Within harmonic transition-state theory on RPBE//rev-vdW-DF2, the reaction step from MoO2Br2* and BH2* to MoO2Br* and BH2Br* on the Mo(110) facet is found to have a log10 of the forward rate constant in s⁻¹ at 200 °C, per site at unit coverages of 1.9, a log10 of the forward rate constant in s⁻¹ at 300 °C, per site at unit coverages of 3.8, a log10 of the forward rate constant in s⁻¹ at 400 °C, per site at unit coverages of 5.1 and a common logarithm of the rate constant of the back reaction in s⁻¹ per site, at 300 °C and unit coverages of 9.9.
Silicon in an interstitial position in cubic CeO2 was studied in DD-RSH-CAM (remark: a lower state may be missing; this method missed its lab check on levels), where its spectral width of the emission at T = 300 K (h⁺ capture, initial q = +3) equals 0.70 eV.